DFT results

Calculations on AlN$_{3}$Sc$_{2}$ in P$\bar{3}$m1 with PBEsol yield an arithmetic mean of the Voigt and Reuss shear moduli of 156.8 GPa, a Young's modulus E in the Hill approximation of 381.9 GPa, an elastic constant C$_{11}$ of 450.0 GPa, an elastic constant C$_{12}$ of 125.3 GPa and an elastic constant C$_{13}$ of 98.15 GPa.

Calculations on BGa$_{3}$N$_{2}$P$_{2}$ in Pm with PBEsol yield an arithmetic mean of the Voigt and Reuss shear moduli of 83.33 GPa, a Young's modulus E in the Hill approximation of 207.4 GPa, a Hill-averaged Poisson ratio of 0.245, a H$_{V}$ (empirical estimate) of 12.58 GPa, a longitudinal sound velocity v$_{l}$ (polycrystalline) of 7.191 km s⁻¹ and an aggregate shear-wave velocity V$_{S}$ of 4.181 km s⁻¹.

Calculations on BaTiF$_{6}$ (barium hexafluorotitanate) in Fm$\bar{3}$m with PBEsol yield an arithmetic mean of the Voigt and Reuss shear moduli of 15.55 GPa, a Young's modulus E in the Hill approximation of 41.85 GPa, an elastic constant C$_{11}$ of 114.0 GPa, an elastic constant C$_{12}$ of 10.70 GPa and an elastic constant C$_{44}$ of 4.82 GPa.

Calculations on AuCsSe$_{2}$Zn in Cmme with MACE-MPA-0 (machine-learned potential) yield an arithmetic mean of the Voigt and Reuss shear moduli of 7.89 GPa, a Young's modulus E in the Hill approximation of 20.47 GPa, a Hill-averaged Poisson ratio of 0.297, a longitudinal sound velocity v$_{l}$ (polycrystalline) of 2.160 km s⁻¹, an aggregate shear-wave velocity V$_{S}$ of 1.161 km s⁻¹ and a Debye temperature from elastic constants of 122.4 K.

With MACE-MPA-0 (machine-learned potential), we obtain for Cd2Sn4Se5Te in P3m1 an arithmetic mean of the Voigt and Reuss shear moduli of 15.98 GPa, a Young's modulus E in the Hill approximation of 42.96 GPa, an elastic constant C$_{11}$ of 66.76 GPa, an elastic constant C$_{12}$ of 36.44 GPa, an elastic constant C$_{13}$ of 36.34 GPa and an elastic constant C$_{33}$ of 60.98 GPa.

Calculations on ordered Cs$_{0.75}$K$_{0.25}$I in Cmmm with PBEsol yield an arithmetic mean of the Voigt and Reuss shear moduli of 4.71 GPa, a Young's modulus E in the Hill approximation of 12.28 GPa, a frequency of the highest optical mode at Γ in the computed cell of 89.12 cm-1, a Hill-averaged Poisson ratio of 0.303, a longitudinal sound velocity v$_{l}$ (polycrystalline) of 2.115 km s⁻¹ and an aggregate shear-wave velocity V$_{S}$ of 1.124 km s⁻¹.

With PBEsol, we obtain for CdHg$_{2}$MgTe$_{4}$ in Cm an arithmetic mean of the Voigt and Reuss shear moduli of 13.06 GPa, a Young's modulus E in the Hill approximation of 35.34 GPa, a Hill-averaged Poisson ratio of 0.353, a longitudinal sound velocity v$_{l}$ (polycrystalline) of 3.001 km s⁻¹, an aggregate shear-wave velocity V$_{S}$ of 1.431 km s⁻¹ and a Debye temperature from elastic constants of 147.8 K.

With PET-OMat-S (machine-learned potential), we obtain for BaPtWO6 in P312 an arithmetic mean of the Voigt and Reuss shear moduli of 33.21 GPa, a Young's modulus E in the Hill approximation of 88.41 GPa, an elastic constant C$_{11}$ of 161.9 GPa, an elastic constant C$_{12}$ of 83.79 GPa, an elastic constant C$_{13}$ of 56.51 GPa and an elastic constant C$_{33}$ of 101.5 GPa.

Calculations on CdCu$_{2}$GeS$_{2}$Te$_{2}$ in Fmm2 with PET-OMat-S (machine-learned potential) yield an arithmetic mean of the Voigt and Reuss shear moduli of 21.39 GPa, a Young's modulus E in the Hill approximation of 56.62 GPa, a Hill-averaged Poisson ratio of 0.323, a longitudinal sound velocity v$_{l}$ (polycrystalline) of 3.923 km s⁻¹, an aggregate shear-wave velocity V$_{S}$ of 2.005 km s⁻¹ and a Debye temperature from elastic constants of 229.8 K.

With SevenNet-l3i5 (machine-learned potential), we obtain for AuRuZnZr in Pmmm an arithmetic mean of the Voigt and Reuss shear moduli of 35.65 GPa, a Young's modulus E in the Hill approximation of 99.48 GPa, a Hill-averaged Poisson ratio of 0.395, a longitudinal sound velocity v$_{l}$ (polycrystalline) of 4.292 km s⁻¹, an aggregate shear-wave velocity V$_{S}$ of 1.788 km s⁻¹ and a Debye temperature from elastic constants of 234.5 K.

Calculations on SrO in P63/mmc (started as wurtzite) with LDA yield an arithmetic mean of the Voigt and Reuss shear moduli of 26.62 GPa, a Young's modulus E in the Hill approximation of 72.20 GPa, a ΔE relative to the B1 phase of 94.07 meV atom⁻¹ and a Hill-averaged Poisson ratio of 0.356. In experiments on SrO (Fm-3m), the shear modulus is 60.7 GPa (240 K, Hill average of single-crystal elastic constants) and the Poisson's ratio is 0.21. In experiments on SrO (cubic, Fm-3m), the Young's modulus is 143 GPa (polycrystal, 293 K, isotropic average from single-crystal data).

Calculations on BiHgOS in C2 with MACE-MPA-0 (machine-learned potential) yield an arithmetic mean of the Voigt and Reuss shear moduli of 16.37 GPa, a Young's modulus E in the Hill approximation of 40.90 GPa, a Hill-averaged Poisson ratio of 0.250, a longitudinal sound velocity v$_{l}$ (polycrystalline) of 2.432 km s⁻¹, an aggregate shear-wave velocity V$_{S}$ of 1.405 km s⁻¹ and a Debye temperature from elastic constants of 163.5 K.

Calculations on KTe in Pbam with PBEsol yield an arithmetic mean of the Voigt and Reuss shear moduli of 10.48 GPa, a Young's modulus E in the Hill approximation of 26.25 GPa, a Hill-averaged Poisson ratio of 0.253, a longitudinal sound velocity v$_{l}$ (polycrystalline) of 2.795 km s⁻¹ and an aggregate shear-wave velocity V$_{S}$ of 1.608 km s⁻¹.

Calculations on BrCa$_{4}$Cl$_{3}$Se$_{2}$ in Cm with PET-OMAD-S+D3(BJ) (machine-learned potential) yield an arithmetic mean of the Voigt and Reuss shear moduli of 16.82 GPa, a Young's modulus E in the Hill approximation of 42.42 GPa, a Hill-averaged Poisson ratio of 0.261, a longitudinal sound velocity v$_{l}$ (polycrystalline) of 3.979 km s⁻¹, an aggregate shear-wave velocity V$_{S}$ of 2.263 km s⁻¹ and a Debye temperature from elastic constants of 254.4 K.

With MACE-MPA-0 (machine-learned potential), we obtain for C$_{6}$Nb$_{3}$Ta$_{2}$V in P3m1 an arithmetic mean of the Voigt and Reuss shear moduli of 189.5 GPa, a Young's modulus E in the Hill approximation of 477.8 GPa, an elastic constant C$_{11}$ of 577.9 GPa, an elastic constant C$_{12}$ of 195.1 GPa, an elastic constant C$_{13}$ of 229.5 GPa and an elastic constant C$_{33}$ of 529.9 GPa.

Calculations on Fe$_{4}$HfPd in F$\bar{4}$3m with MACE-MPA-0 (machine-learned potential) yield an arithmetic mean of the Voigt and Reuss shear moduli of 88.64 GPa, a Young's modulus E in the Hill approximation of 230.4 GPa, an elastic constant C$_{11}$ of 295.3 GPa, an elastic constant C$_{12}$ of 139.8 GPa, an elastic constant C$_{44}$ of 96.77 GPa and a Hill-averaged Poisson ratio of 0.300.

With SevenNet-l3i5 (machine-learned potential), we obtain for Bi$_{3}$S$_{6}$Sc in R$\bar{3}$ an arithmetic mean of the Voigt and Reuss shear moduli of 13.22 GPa, a Young's modulus E in the Hill approximation of 36.23 GPa, an elastic constant C$_{11}$ of 63.27 GPa, an elastic constant C$_{12}$ of 31.67 GPa, an elastic constant C$_{13}$ of 43.22 GPa and an elastic constant C$_{33}$ of 59.44 GPa.

Calculations on AlGa$_{3}$P$_{2}$Sb$_{2}$ in Cmm2 with PET-OMAD-S (machine-learned potential) yield an arithmetic mean of the Voigt and Reuss shear moduli of 33.59 GPa, a Young's modulus E in the Hill approximation of 85.37 GPa, a Hill-averaged Poisson ratio of 0.271, a H$_{V}$ (empirical estimate) of 5.071 GPa, a longitudinal sound velocity v$_{l}$ (polycrystalline) of 4.789 km s⁻¹ and an aggregate shear-wave velocity V$_{S}$ of 2.684 km s⁻¹.

Calculations on AsCa$_{2}$Li$_{2}$P in P$\bar{4}$m2 with PET-OMat-S (machine-learned potential) yield an arithmetic mean of the Voigt and Reuss shear moduli of 18.13 GPa, a Young's modulus E in the Hill approximation of 46.82 GPa, an elastic constant C$_{11}$ of 61.44 GPa, an elastic constant C$_{12}$ of 33.55 GPa, an elastic constant C$_{13}$ of 17.04 GPa and an elastic constant C$_{33}$ of 78.09 GPa.

Calculations on MgPbS$_{3}$Sn in P3m1 with PET-OMat-S (machine-learned potential) yield an arithmetic mean of the Voigt and Reuss shear moduli of 28.65 GPa, a Young's modulus E in the Hill approximation of 73.77 GPa, an elastic constant C$_{11}$ of 85.90 GPa, an elastic constant C$_{12}$ of 36.41 GPa, an elastic constant C$_{13}$ of 45.05 GPa and an elastic constant C$_{33}$ of 99.23 GPa.

With PET-OMat-S (machine-learned potential), we obtain for Hf2ZrAl3 in Cmmm an arithmetic mean of the Voigt and Reuss shear moduli of 53.51 GPa, a Young's modulus E in the Hill approximation of 137.1 GPa, a Hill-averaged Poisson ratio of 0.281, a longitudinal sound velocity v$_{l}$ (polycrystalline) of 4.774 km s⁻¹, an aggregate shear-wave velocity V$_{S}$ of 2.633 km s⁻¹ and a Debye temperature from elastic constants of 327.5 K.

Calculations on ordered CeZnAl2Si0.5Ge0.5 in Amm2, #38 with PET-OMat-S (machine-learned potential) yield an arithmetic mean of the Voigt and Reuss shear moduli of 37.01 GPa, a Young's modulus E in the Hill approximation of 95.24 GPa, a Hill-averaged Poisson ratio of 0.287, a longitudinal sound velocity v$_{l}$ (polycrystalline) of 4.802 km s⁻¹, an aggregate shear-wave velocity V$_{S}$ of 2.625 km s⁻¹ and a Debye temperature from elastic constants of 325.7 K.

With rVV10, we obtain for ZrTi3Te8 in R-3m an arithmetic mean of the Voigt and Reuss shear moduli of 11.76 GPa, a Young's modulus E in the Hill approximation of 31.11 GPa, an elastic constant C$_{11}$ of 66.83 GPa, an elastic constant C$_{12}$ of 18.71 GPa, an elastic constant C$_{13}$ of 16.00 GPa and an elastic constant C$_{33}$ of 38.00 GPa.

Calculations on AgCu$_{4}$Sr in F$\bar{4}$3m with PET-MAD-S 1.6 (machine-learned potential) yield an arithmetic mean of the Voigt and Reuss shear moduli of 25.81 GPa, a Young's modulus E in the Hill approximation of 69.23 GPa, an elastic constant C$_{11}$ of 104.6 GPa, an elastic constant C$_{12}$ of 56.68 GPa, an elastic constant C$_{44}$ of 27.12 GPa and a Hill-averaged Poisson ratio of 0.341.